First-principles data

DFT-HSE06 gives a (110)-oriented slab of PdSn (about 10 Å thick, with Ge for the outermost Sn) a density of states within about 0.2 eV of the Fermi energy of 0.287 states/eV per atom. HSE12s predicts that tin at the gallium position in MgGa [P$\bar{1}$] (1 in 16) has a density of states within about 0.4 eV of the Fermi energy of 0.262 states/eV per atom. DFT-PBEsol gives BaPdGa [P6$_{3}$/mmc] an incompressibility of 52 GPa. DFT-HSE06 predicts that Mn4Pt2CuAg [C222] (remark: not the ground state) has a computed band gap E$_{g}$ of 0.00 eV. rVV10 predicts that aluminum at the tungsten position in 2H-WTe$_{2}$ [P6$_{3}$/mmc] (1 in 8) (remark: doubtful) has a substitution energy E$_{sub}$ of 1.43 eV. DFT-PBEsol predicts that the HfMo$_{2}$Ga$_{2}$(101) surface [P4/mbm] (10.6 Å film) has a density of states within about 0.2 eV of the Fermi energy of 0.583 states/eV per atom. DFT-PBEsol predicts that lanthanum at the calcium position in Ca$_{2}$Rh$_{4}$InGa$_{3}$ [C222] (1 in 6) has a density of states within about 0.4 eV of the Fermi energy of 0.427 states/eV per atom. DFT (LDA) predicts that the Y$_{2}$NiF$_{8}$(110) surface [C2/m] (16.5 Å film) has a largest local spin magnetic moment μ$_{spin}$ of 1.683 μB. HSE06+D3 predicts that a sheet of Hf3Ti2Se10 [C2/m] (2 layers) has a cleavage energy E$_{cl}$ of 0.27 J m⁻². DFT-HSE06 predicts that ilmenite-type ZnTiO3 [R-3] has a computed band gap E$_{g}$ of 4.86 eV. In the lab, it shows a band gap of 3.1 eV. DFT-r2SCAN predicts that a neutral potassium vacancy (11-fold site) in K$_{2}$AuAsS$_{4}$ [P2$_{1}$/m] (32-atom cell) has a mean outward NN displacement Δr around the defect of 0.030 angstrom and a max. displacement of host atoms of 0.175 angstrom. rev-vdW-DF2 predicts that Al2S3SeTe [Cm, #8] has an electron band mass of 0.24 m_e. DFT-r2SCAN predicts that aluminum at the cobalt position in B20 CoSi [P2$_{1}$3] (6.25% Al) has a unit cell dimension a of 4.414 angstrom, a mean distance between the dopant and its 13 nearest neighbours of 2.562 angstrom and a volumetric strain based on volume per atom of 2.122 %. EAM (force field) gives Ag7Cu [P4/mmm] a Voigt–Reuss–Hill shear modulus of 32.74 GPa, an aggregate Young's modulus Y (VRH) of 89.41 GPa, an elastic tensor component C$_{11}$ of 167.0 GPa, an elastic tensor component C$_{12}$ of 66.25 GPa, an elastic tensor component C$_{13}$ of 99.12 GPa and an elastic tensor component C$_{33}$ of 133.6 GPa. DFT (LDA) gives a neutral hydrogen interstitial defect in Ba$_{2}$F$_{2}$BrI [P4mm] (24-atom cell) a net magnetic moment of the simulation cell (spin only) of 1 μB and a largest local spin magnetic moment μ$_{spin}$ of 0.496 μB. DFT-HSE06 predicts that tin at the lithium position in antifluorite Li$_{2}$O (1 in 16) has a computed max. energy gap near E$_{F}$ of 1.208 eV, a computed HOMO-LUMO energy gap ΔE$_{HL}$ of 1.006 eV, a net magnetic moment of the simulation cell (spin only) of 1 μB and a largest local spin magnetic moment μ$_{spin}$ of 0.145 μB. Experimentally, undoped Li2O (Fm-3m) has a band gap of 8.0 eV (single crystal).